First-principles data

Within DD-PBE0 on HSE06 geometries, the H interstitial next to a Ga monovacancy (H_{i}–V_{Ga}) in zincblende gallium monophosphide (F-43m) (charge 0, spin 1, about C3v symmetry, nucleus: P with 4 Ga at 2.36 to 2.37 Å, 3.9 Å from the atom with the most spin, mean of 3 alike) (remark: the isotropic part lacks core polarization) is found to have an A_iso(³¹P) of 8.66 MHz and a ³¹P anisotropic hyperfine coupling constant b (A∥ = a + 2b) of 6.57 MHz.